DFT results

Compound & Symmetry & Method & Result \\
\hline
tetragonal silica (SiO2) & I-4, No. 82 & DFT (r2SCAN) & hole effective mass in the ab plane 13 m₀; effective hole mass along the crystallographic c axis 6.1 m₀ \\
triclinic C6H8B2O4 & P-1, No. 2 & r2SCAN+rVV10 & mh at 7° to [100] 0.74 m₀; hole effective mass at 7° from the b axis 2.4 m₀ \\
C2H5AgN2O5 & P21/c & r2SCAN+rVV10 & mh at 3° to [100] 1.2 m₀; hole effective mass at 3° from the normal to the ab plane 8.6 m₀ \\
hexagonal YBa3B9O18 & P6_3/m, No. 176 & DFT (r2SCAN) & hole effective mass in the ab plane 4.2 m₀ \\
Cd2(CN2)F2 & C2/m & DFT (r2SCAN) & hole effective mass along the b axis 0.72 m₀; mh at 5° to [100] 1.8 m₀; hole effective mass at 5° from the normal to the ab plane 32 m₀ \\
monoclinic CdO2Cl2 & C2/m, No. 12 & r2SCAN+rVV10 & hole effective mass along the b axis 11 m₀; mh* along a 39 m₀ \\
monoclinic UCdLi2S4 & P2/m, No. 10 & DFT (r2SCAN) & hole effective mass along the b axis 0.65 m₀; hole effective mass at 5° from [101] 14 m₀ \\
orthorhombic BiCs5O & Immm, No. 71 & r2SCAN+rVV10 & hole effective mass along the b axis 0.33 m₀; mh* along a 3.1 m₀; effective hole mass along the crystallographic c axis 13 m₀ \\
orthorhombic TiCdRb2S4 & Pmmn, No. 59 & r2SCAN+rVV10 & hole effective mass along the b axis 0.98 m₀; effective hole mass along the crystallographic c axis 2.4 m₀; mh* along a 2.8 m₀ \\
orthorhombic ZrSr7N6 & Pbcn, No. 60 & DFT (r2SCAN) & hole effective mass along the b axis 6.7 m₀; mh* along a 9.4 m₀; effective hole mass along the crystallographic c axis 17 m₀ \\
monoclinic CH4FMgNa3O7P2 & P2_1/m, No. 11 & r2SCAN+rVV10 & hole effective mass along the b axis 3.9 m₀ \\
orthorhombic In5As3Se3 & Pmm2, No. 25 & r2SCAN+rVV10 & mh* along a 0.40 m₀; effective hole mass along the crystallographic c axis 2.5 m₀ \\